According to r2SCAN+D4, ThPo2Te3 in Cmcm has a bulk modulus K of 17 GPa.
According to r2SCAN+rVV10, KCdCl₃ in Pnma has a bulk modulus K of 27 GPa.
At the PBEsol level, Ta₆Nb₄O₇ in P4/mmm shows a bulk modulus K of 255 GPa.
According to r2SCAN+rVV10, CdSnSe₃ in C222₁ has a bulk modulus K of 25 GPa.
At the PBEsol level, CaLaH₃F₂ in P-4m2 shows a bulk modulus K of 83 GPa.
According to r2SCAN, Sc3Hf4Ir4Pt3Sb7 in R3m has a bulk modulus K of 148 GPa.
At the r2SCAN+rVV10 level, K₂Sb₄S₇ in C2/c shows a bulk modulus K of 23 GPa.
At the r2SCAN+rVV10 level, In₄Bi₃ in I-43d shows a bulk modulus K of 50 GPa.